Simulation summary

Compound; System; Method; Remark; log10 of the rate constant for desorption in s⁻¹ at 200 °C; log10 of the rate constant for desorption in s⁻¹ at 300 °C; log10 of the rate constant for desorption in s⁻¹ at 400 °C
adsorbed MoO2Br2 on Si-terminated Mo5Si3(110); -; detailed balance with unit sticking on optB88-vdW//rev-vdW-DF2; the same calculation in rev-vdW-DF2 missed its lab check on binding energies; -10.4; -5.3; -1.7
Al(dmap)I2 adsorbed on Al/Cu-terminated η2-CuAl(001) (axes b < c < a); dmap: 1-dimethylamino-2-propoxide; detailed balance with unit sticking on rev-vdW-DF2; "this method missed its lab check on binding energies; some starts fell apart, so it may be short-lived"; -5.8; -1.5; 1.5